Calculated properties

Formula	Symmetry	Case	Functional	Result	lab value
MnAu2	Cmcm	-	r2SCAN+rVV10	average volume per atom 16.5 Å3/atom	-
ZnAu3GaSe4	P2	-	r2SCAN+rVV10	average volume per atom 24.1 Å3/atom	-
AlGeBi	R-3m	-	r2SCAN+rVV10	mass per unit volume 6.23 g/cm^3; formation energy with respect to competing phases 191 meV/atom; E_coh per atom 3.26 eV/atom; DOS(EF) 0.50 per eV per atom	-
MgV3O4	Pm-3m	-	r2SCAN+U	mass per unit volume 5.03 g/cm^3; formation energy with respect to competing phases 23 meV/atom	-
LiFe2Pt	F-43m	-	r2SCAN	ΔHf -0.15 eV/atom	-
GeMo2N4	Fdd2	-	r2SCAN	net spin moment 0.00 Bohr magnetons per atom	-
AlMoO3(PO4)	P21/c	-	r2SCAN+rVV10	net spin moment 0.00 Bohr magnetons per atom	-
MoAl	P4/nmm	no spin	r2SCAN	average volume per atom 15.2 Å3/atom	-
Na6Cd2O2(O2)3	P-6m2	-	HSE06	calculated direct band gap 1.83 eV; calculated band gap including spin-orbit coupling 1.81 eV	-
ZnRu2O5	Pmn2_1	-	r2SCAN	ΔHf -1.29 eV/atom	-
Tl3Lu2CuCd3Zn3Mn2S13	Cm	-	r2SCAN	average volume per atom 22.9 Å3/atom	-
AlPO4-34	R-3	-	HSE06	calculated band gap 7.50 eV	AlPO4 (phase not stated): optical gap = 8.1 eV